Computed values

## amorphous InGaZnO4, O atom (bonded to 2 In, 1 Ga and 1 Zn; 3.59 Å from the defect) at an O vacancy holding one H (charge +1; as H on metal; the missing O was bonded to 2 In and 1 Zn; nearest metals In at 2.1 Å, In at 2.1 Å, Zn at 2.3 Å, Ga at 2.9 Å and Zn at 3.1 Å)
DFT (r2SCAN) results
remark: not checked against measurements; a learned potential made the glass; the structure isn't a minimum in HSE06; without the cell's charged background, about 0.2 eV higher per unit of positive charge; with the core hole its sign may differ
initial-state oxygen 1s core-electron binding energy minus its mean value in the film without defects: -0.29 eV
O 1s binding energy shift without final-state effects, relative to the same atom in the absence of the defect: 0.04 eV